Computed values

DFT-r2SCAN gives Cs2Na2ThO4 in C2/m an energy offset between the first and second valence bands of 0.20 eV.
r2SCAN+rVV10 gives Cs2SnSbH in P21/m, monoclinic an energy offset between the first and second valence bands of 0.41 eV.
DFT-r2SCAN gives CuInZrSeS2 in Cmcm, orthorhombic an energy offset between the first and second valence bands of 0.00 eV.
DFT-r2SCAN predicts that GaNb2F11 in Ibam, orthorhombic has an energy offset between the first and second valence bands of 0.03 eV.
r2SCAN+rVV10 gives Rb2TbSbTe4 in P2/m, monoclinic an energy offset between the first and second valence bands of 0.23 eV.
r2SCAN+rVV10 predicts that Ca3HgBr8 in R-3m, rhombohedral has an energy offset between the first and second valence bands of 0.00 eV.
r2SCAN+rVV10 predicts that K3Sm2ErTe6 in C2/m, monoclinic has an energy offset between the first and second valence bands of 0.00 eV.
DFT-r2SCAN predicts that Hf2ON2 in P1, triclinic has an energy offset between the first and second valence bands of 0.16 eV.
r2SCAN+rVV10 gives CsRbNa2I4 in P2/m, monoclinic an energy offset between the first and second valence bands of 0.00 eV.
r2SCAN+rVV10 predicts that BaIn2Se4 in I422, tetragonal has an energy offset between the first and second valence bands of 0.00 eV.
r2SCAN+rVV10 gives Hg3GeTe2F6 in C2/m, monoclinic an energy offset between the first and second valence bands of 0.26 eV.
r2SCAN+rVV10 gives C15H11NO4 in P-1, triclinic an energy offset between the first and second valence bands of 0.30 eV.
DFT-r2SCAN predicts that InAl2N3 in Cc, monoclinic has an energy offset between the first and second valence bands of 0.04 eV.
DFT-r2SCAN predicts that Na3LaEr2S6 in C2/m, monoclinic has an energy offset between the first and second valence bands of 0.00 eV.
DFT-r2SCAN predicts that Cs2Pb2Ti2O7 in P-3m1, trigonal has an energy offset between the first and second valence bands of 0.17 eV.
DFT-r2SCAN gives Ba2(CO3)F2 in Pbcn, orthorhombic an energy offset between the first and second valence bands of 0.00 eV.
DFT-r2SCAN predicts that PrP5O14 in P21/c, monoclinic has an energy offset between the first and second valence bands of 0.00 eV.
r2SCAN+rVV10 gives NaSrInAs2 in C2/m an energy offset between the first and second valence bands of 0.12 eV.
r2SCAN+rVV10 predicts that Mg2GeSe4 in I-42m, tetragonal has an energy offset between the first and second valence bands of 0.45 eV.
DFT-r2SCAN predicts that Li13P4N10Cl3 in Fm-3m, cubic has an energy offset between the first and second valence bands of 0.20 eV.
DFT-r2SCAN predicts that Ca3Ta2O8 in Cmce, orthorhombic has an energy offset between the first and second valence bands of 0.00 eV.
DFT-r2SCAN gives Sr3TiGe2O9 in P-3m1, trigonal an energy offset between the first and second valence bands of 0.00 eV.
r2SCAN+rVV10 predicts that K3TlCe2Se6 in C2/m, monoclinic has an energy offset between the first and second valence bands of 0.67 eV.
r2SCAN+rVV10 gives GeH3Cl in Cmc21 an energy offset between the first and second valence bands of 0.16 eV.